DFT results

hybrid DFT (HSE06) predicts that a Cu_Ir center in Mg₄IrZn (space group I4/mcm) (1 in 8) has a density of electronic states g(E) within roughly 0.4 eV on either side of the Fermi level of 0.346 states/eV per atom.
hybrid DFT (HSE06) gives a neutral V_Zr center (site 3 of 3) in Hf₂Zr₅C₇ (space group R3̄m) (42-atom cell) a density of electronic states g(E) within roughly 0.4 eV on either side of the Fermi level of 0.221 states/eV per atom.
rev-vdW-DF2 gives an Au_Ni center in Co₅NiS₈ (space group F4̄3m) (1 in 4) a density of electronic states g(E) within roughly 0.4 eV on either side of the Fermi level of 0.638 states/eV per atom.
MN15-L predicts that a neutral Ti_Ga center in Ti₄GaSiC₂ (space group P6̄m2) (32-atom cell) has a density of electronic states g(E) within roughly 0.4 eV on either side of the Fermi level of 0.444 states/eV per atom.
DFT-PBEsol predicts that CoNi₃Al₂ (space group P4mm) has a density of electronic states g(E) within roughly 0.4 eV on either side of the Fermi level of 1.064 states/eV per atom, a spin polarization ratio near the Fermi energy of -22.31 % and a maximum spin magnetic moment on a single atom of 0.626 μ_B.
DFT (r2SCAN) gives Hf₂Ti₃N₄ (space group P3̄m1) a density of electronic states g(E) within roughly 0.4 eV on either side of the Fermi level of 0.440 states/eV per atom.
DFT-PBEsol predicts that an In_Mg center in MgLa₂Ir₃Ge₄ (space group P4̄m2) (1 in 4) has a density of electronic states g(E) within roughly 0.4 eV on either side of the Fermi level of 0.587 states/eV per atom.
PBEsol+SOC gives Ni substituting for Co in Mg4Co (space group C2/c) (1 in 6) a density of electronic states g(E) within roughly 0.4 eV on either side of the Fermi level of 0.561 states/eV per atom, a total spin magnetic moment of the cell of 4.255 μ_B, a maximum spin magnetic moment on a single atom of 1.041 μ_B and a largest single-atom μ_orb (magnitude) of 0.081 μ_B.